DFT results

Calculations on Mg5Zn (Amm2, orthorhombic) with DFT-r2SCAN yield a compression modulus of 43 GPa.